Computed values

With HSE06+D3(BJ), we obtain for C8H14O4 (P1) (at 2 GPa) a theoretical band gap Eg of 6.7 eV.
Calculations on orthorhombic Cr3Al2B2 (Cmmm) with PBEsol (remark: not the ground state) yield an enthalpy of formation of -0.3 eV/atom.